{"compound": "As4 Fe1 Ni1", "space_group": "R-3m", "system": "(11-20)-oriented surface, 4.1 Å thick film", "method": "rSCAN", "remark": "doubtful: it includes the strain energy of another functional's geometry", "surface energy [J/m²]": 0.50}
{"compound": "O1 Rb2", "space_group": "R-3m", "system": "(10-11)-oriented surface, 7.3 Å thick film", "method": "DFT-PBEsol", "remark": "doubtful: it includes the strain energy of another functional's geometry", "surface energy [J/m²]": 0.21}
{"compound": "Zr2N", "space_group": "P42/mnm", "system": "(100) surface, 13.4 Å film", "method": "SevenNet-0 (machine-learned potential)", "surface energy [J/m²]": 1.70}
{"compound": "rock-salt CrN", "space_group": "Fm-3m", "system": "(110)-oriented surface, 4.3 Å thick film", "method": "PET-OMat-S (machine-learned potential)", "remark": "not the ground state", "surface energy [J/m²]": 1.89}
{"compound": "Ce1 Pt2 Si2", "space_group": "P4/nmm", "system": "(100)-oriented surface, 4.2 Å thick film", "method": "DFT-PBEsol", "surface energy [J/m²]": 1.60}
{"compound": "S1 Zn1", "space_group": "P4_2/mnm", "system": "(001)-oriented surface, 3.8 Å thick film", "method": "PET-OMat-S (machine-learned potential)", "surface energy [J/m²]": 0.37}
{"compound": "Al7 Co1", "space_group": "P2/m", "system": "(110)-oriented surface, 4.8 Å thick film", "method": "DFT-PBEsol", "surface energy [J/m²]": 0.85}
{"compound": "monoclinic ZrO2", "space_group": "P21/c", "system": "(010) surface, 10.5 Å film", "method": "rigid-ion Morse (force field)", "surface energy [J/m²]": 3.87, "lab value": "ZrO2 (monoclinic, P21/c): mean surface energy = 2.9 J/m² (surface enthalpy, hydrated surface, averaged over facets, calorimetry on nanoparticles)"}
{"compound": "BiCuSeO", "space_group": "P4/nmm", "system": "(100) surface, 5.8 Å film", "method": "DFT (LDA)", "surface energy [J/m²]": 0.73}
{"compound": "Nb1 W1", "space_group": "Cmmm", "system": "(010)-oriented surface, 4.5 Å thick film", "method": "DFT-PBEsol", "remark": "doubtful: it includes the strain energy of another functional's geometry", "surface energy [J/m²]": 2.93}
{"compound": "Be2 Ca1 Ge2", "space_group": "P4/nmm", "system": "(100)-oriented surface, 8.1 Å thick film", "method": "DFT-r2SCAN", "remark": "doubtful: it includes the strain energy of another functional's geometry", "surface energy [J/m²]": 0.98}
{"compound": "zinc-blende AlAs", "system": "(110)-oriented surface, 22.3 Å thick film", "method": "PBEsol+D3(BJ)-ATM", "surface energy [J/m²]": 1.06}